Calculated properties

formula; symmetry; theory; volume [Å³/atom]
monoclinic Al4Cu2Co; C2/m; DFT (r2SCAN); 13.2